| Formula | Method | Remark | Barrier height for holes going from the film to the substrate [eV] | Barrier height for electrons going from the substrate to the film [eV] |
|---|---|---|---|---|
| calcium fluoride (111) [Fm-3m]/thulium oxyiodide (001) [P4/nmm] | r²SCAN+rVV10 with HSE06 band edges | 4f levels left out | -3.40 | 2.08 |